1. FeCo4Pt5 (space group Pmmm), (110) surface, 4.3 Å film: MACE-MPA-0 (machine-learned potential) surface energy σ 1.8 J/m²
2. MoP₂(100) surface (space group Cmc2₁), 4.7-Å-thick slab: MS-PBEl (remark: doubtful: it includes the strain energy of another functional's geometry) surface energy σ 2.3 J/m²
3. Ca2Rh (space group I4/mcm), (101) surface, 11.5 Å film: PET-MAD-S 1.6 (machine-learned potential) surface energy σ 0.8 J/m²
4. ZrTi₄Ir(100) surface (space group C2/m), 16.1-Å-thick slab: r²SCAN surface energy σ 2.4 J/m²
5. ZrTi₂Nb₆(010) surface (space group C2/m), 4.6-Å-thick slab: PET-MAD-S 1.6 (machine-learned potential) surface energy σ 2.0 J/m²
6. GeSiC (space group I-4m2), (100) surface, 10.0 Å film: r²SCAN surface energy σ 1.3 J/m²
7. Mg3La2Zn3 (space group R3m), (11-20) surface, 10.0 Å film: GGA-PBEsol surface energy σ 1.0 J/m²
8. NbVSi(001) surface (space group Pnma), 3.9-Å-thick slab: HSE (remark: doubtful: it includes the strain energy of another functional's geometry) surface energy σ 3.0 J/m²
9. BaAlSnH (space group P3m1), (11-20) surface, 6.9 Å film: vdW-DF-cx (remark: doubtful: it includes the strain energy of another functional's geometry) surface energy σ 0.9 J/m²
10. ScCuSnSe2Te (space group Cmcm), (010) surface, 13.4 Å film: GGA-PBEsol surface energy σ 0.2 J/m²
11. YCuSi(112̄0) surface (space group P6₃/mmc), 6.1-Å-thick slab: GGA-PBEsol surface energy σ 1.9 J/m²
12. Rb₂TeO₂F₄(110) surface (space group C2/m), 15.6-Å-thick slab: r2SCAN+D4 surface energy σ 0.3 J/m²